First-principles data

## vacant O site near the boundary between non-crystalline HfO<sub>2</sub> and non-crystalline SiO<sub>2</sub>, 1.5 Å into the a-SiO<sub>2</sub> from interface 1
HSE06 results
remark: one site in one model; a metastable level; this method missed its lab check
transition level above valence band of amorphous HfO2 (+2/+1): 3.89 eV
transition level above valence band of amorphous HfO2 (+1/0): 2.96 eV